Simulation summary

We ran PET-OMat-S (machine-learned potential) on monoclinic Sc5InN6 in C2/m and found that its shear modulus (Hill average) is 132.2 GPa and its Young's modulus (Hill average) is 320.3 GPa.

When rhombohedral AlIn2GaO6 in R3 is calculated with SevenNet-l3i5 (machine-learned potential), the shear modulus (Hill average) is 76.79 GPa, the Young's modulus (Hill average) is 201.9 GPa, the elastic constant C11 is 316.7 GPa, the elastic constant C12 is 159.1 GPa, the elastic constant C13 is 110.8 GPa and the elastic constant C33 is 260.3 GPa.

We ran PET-OMat-S (machine-learned potential) on orthorhombic ThP2 in Pnma and found that its shear modulus (Hill average) is 62.24 GPa, its Young's modulus (Hill average) is 154.1 GPa, its Poisson's ratio (Hill average) is 0.238, its longitudinal speed of sound in a polycrystal is 4.915 km/s, its transverse speed of sound in a polycrystal is 2.882 km/s and its elastic Debye temperature is 340.9 K.

When Al3Ga3PN5 in P1 is calculated with SevenNet-l3i5 (machine-learned potential), the shear modulus (Hill average) is 71.46 GPa, the Young's modulus (Hill average) is 184.6 GPa, the highest zone-centre vibration of the computed cell is 652.0 cm⁻¹, the energy of mixing from Ga6PN5 and Al6PN5 in the Cm structure is 1.481 meV/atom, the Poisson's ratio (Hill average) is 0.291 and the Vickers hardness (empirical estimate) is 10.79 GPa.

When orthorhombic Al2SnO5 in Cmcm is calculated with MACE-MPA-0 (machine-learned potential), the shear modulus (Hill average) is 78.92 GPa, the Young's modulus (Hill average) is 205.6 GPa, the highest zone-centre vibration of the computed cell is 819.4 cm⁻¹, the Poisson's ratio (Hill average) is 0.302, the longitudinal speed of sound in a polycrystal is 7.744 km/s and the transverse speed of sound in a polycrystal is 4.121 km/s.

We ran DFT-PBE on trigonal Si3GeSn2 in P3m1 and found that its shear modulus (Hill average) is 38.20 GPa, its Young's modulus (Hill average) is 94.16 GPa, its elastic constant C11 is 110.7 GPa, its elastic constant C12 is 35.58 GPa, its elastic constant C13 is 26.94 GPa and its elastic constant C33 is 127.7 GPa.

When NaNbO3 in R3c is calculated with MACE-MPA-0 (machine-learned potential), the shear modulus (Hill average) is 40.47 GPa, the Young's modulus (Hill average) is 106.6 GPa, the elastic constant C11 is 179.6 GPa, the elastic constant C12 is 65.54 GPa, the elastic constant C13 is 55.17 GPa and the elastic constant C33 is 166.0 GPa.

When triclinic Ta2NbWO8 in P-1 is calculated with MACE-MPA-0 (machine-learned potential) (remark: doubtful: it relaxed to a cell whose proportions differ from the given one's by over 8%), the shear modulus (Hill average) is 56.21 GPa, the Young's modulus (Hill average) is 153.5 GPa, the highest zone-centre vibration of the computed cell is 621.2 cm⁻¹, the energy of mixing from Nb3WO8 and Ta3WO8 in the C2/m structure is -18.38 meV/atom, the Poisson's ratio (Hill average) is 0.365 and the longitudinal speed of sound in a polycrystal is 5.549 km/s.

When cubic Y4P3S in Pm-3m is calculated with SevenNet-0 (machine-learned potential), the shear modulus (Hill average) is 44.58 GPa, the Young's modulus (Hill average) is 115.1 GPa, the highest zone-centre vibration of the computed cell is 282.9 cm⁻¹ and the energy of mixing from YS and YP in the Fm-3m structure is -53.51 meV/atom.

We ran EAM (force field) on WMoAl10 in P312 and found that its shear modulus (Hill average) is 20.66 GPa, its Young's modulus (Hill average) is 56.36 GPa, its elastic constant C11 is 106.9 GPa, its elastic constant C12 is 60.80 GPa, its elastic constant C13 is 45.21 GPa and its elastic constant C33 is 106.8 GPa.

When trigonal Hf3TiSi2C6 in P31m is calculated with PET-OMAD-S (machine-learned potential), the shear modulus (Hill average) is 56.74 GPa, the Young's modulus (Hill average) is 152.8 GPa, the highest zone-centre vibration of the computed cell is 783.8 cm⁻¹, the Poisson's ratio (Hill average) is 0.346, the longitudinal speed of sound in a polycrystal is 5.643 km/s and the transverse speed of sound in a polycrystal is 2.738 km/s.

When trigonal WCrPN in P3m1 is calculated with PET-OMat-S (machine-learned potential), the shear modulus (Hill average) is 139.8 GPa, the Young's modulus (Hill average) is 348.8 GPa, the elastic constant C11 is 356.5 GPa, the elastic constant C12 is 118.9 GPa, the elastic constant C13 is 171.9 GPa and the elastic constant C33 is 475.2 GPa.

We ran SevenNet-0+D3(BJ) (machine-learned potential) on trigonal TlGaSSe in P3m1 and found that its shear modulus (Hill average) is 11.85 GPa, its Young's modulus (Hill average) is 32.11 GPa, its elastic constant C11 is 66.86 GPa, its elastic constant C12 is 36.76 GPa, its elastic constant C13 is 20.74 GPa and its elastic constant C33 is 50.24 GPa.

We ran MACE-MPA-0+D3(BJ) (machine-learned potential) on Hf3S4Se2 in Cm and found that its shear modulus (Hill average) is 25.51 GPa, its Young's modulus (Hill average) is 62.77 GPa and its Poisson's ratio (Hill average) is 0.230.

When tetragonal ordered Mg2Si0.5Ge0.5 in P4/mmm is calculated with DFT-PBE, the shear modulus (Hill average) is 44.09 GPa, the Young's modulus (Hill average) is 103.4 GPa, the energy of mixing from Mg2Ge and Mg2Si in the Fm-3m structure is 0.195 meV/atom, the Poisson's ratio (Hill average) is 0.172, the longitudinal speed of sound in a polycrystal is 6.642 km/s and the transverse speed of sound in a polycrystal is 4.179 km/s.

When monoclinic ScInTa2O8 in P2 is calculated with MACE-MPA-0+D3(BJ) (machine-learned potential), the shear modulus (Hill average) is 67.82 GPa, the Young's modulus (Hill average) is 179.7 GPa, the highest zone-centre vibration of the computed cell is 806.3 cm⁻¹, the energy of mixing from InTaO4 and ScTaO4 in the P2/c structure is 6.052 meV/atom, the Poisson's ratio (Hill average) is 0.325 and the longitudinal speed of sound in a polycrystal is 5.914 km/s.